Computed values

Formula	Symmetry	Functional	Remark	Result
Hf3Zn5	Cmcm	r2SCAN	-	calculated E$_{g}$ (with SOC) 0.00 eV
CuRuO$_{4}$	P2$_{1}$/c	r2SCAN+U	-	ΔH$_{f}$ -0.89 eV per atom
Dy$_{2}$CBrCl	P3m1	r2SCAN+rVV10	4f levels left out	distance to the convex hull 2 meV atom⁻¹; density ρ 6.67 g/cm³
Ac$_{2}$TiP$_{2}$N$_{6}$	R$\bar{3}$m	r2SCAN shifted to the HSE06 gap	-	static refractive index n(0) 2.68; electronic dielectric constant 7.16; index of refraction at 589 nm 2.88; long-wavelength birefringence 0.116; optical anisotropy Δn (589 nm) 0.088; direct absorption onset at α = 1 μm⁻¹ 2.41 eV